Calculated properties

With DFT-LDA, we obtain for LaPt₄ (space group #139) a R(589 nm) of 55.98 %, a real refractive index (589 nm) of 3.595, an absorption index k at 589 nm of 3.399, a real refractive index (193 nm) of 1.335 and an absorption index k at 193 nm of 1.972.
Calculations on Ta₂Pd (space group #140) with TM yield a R(589 nm) of 60.08 %, a real refractive index (589 nm) of 3.152, an absorption index k at 589 nm of 3.788, a real refractive index (193 nm) of 1.739 and an absorption index k at 193 nm of 2.119.